DFT results

When Sn3HgS4 (P-43m) is calculated with r2SCAN, the volume per atom is 32.0 Å3/atom.
We ran rVV10 on C4S6 (P21/c) (remark: doubtful) and found that its harmonic average of the effective mass of holes over crystal directions is 2.405 mₑ.